Task: estimate the SCAN result for Ge incorporated on the Si sublattice in HgSiN2 [R3m] (1 out of 7) (remark: doubtful: the average over energy may be far from the value at the Fermi level itself, and can even change the other way).
Answer: mean density of states in a window of roughly ±0.4 eV centred on EF 0.085 states/eV per atom

Q: What does r2SCAN meta-GGA give for WSiC2 [P63mc]?
A: The mean density of states in a window of roughly ±0.4 eV centred on EF is 0.414 states/eV per atom.

Q: What does r2SCAN meta-GGA give for Ba2TiRuO6 [Fm-3m]?
A: The mean density of states in a window of roughly ±0.4 eV centred on EF is 0.216 states/eV per atom, the DOS spin polarization near EF is -96.35 % and the largest atomic spin magnetic moment is 1.124 μ_B.

Task: estimate the PBE+D3(BJ) result for neutral antisite W on the Nb sublattice in NbWS2Se2 [P-6m2] (supercell of 24 atoms) (remark: doubtful).
Answer: mean density of states in a window of roughly ±0.4 eV centred on EF 0.317 states/eV per atom